Simulation summary

Crystal & Space group & Functional & Density of states within about 0.2 eV of the Fermi level [states/eV per atom] & Mean Fermi velocity [10⁵ m/s] \\
\hline
Au₃Ge & No. 221 & HSE & 0.254 & 11.11 \\